First-principles data

## HfTi2Zn9 in #166
r2SCAN meta-GGA results
shear modulus: 70.4 GPa
Young's modulus: 176 GPa
Poisson ratio: 0.25
density: 8.00 g/cm³
hydrostatic bulk modulus: 118 GPa
universal anisotropy index: 0.05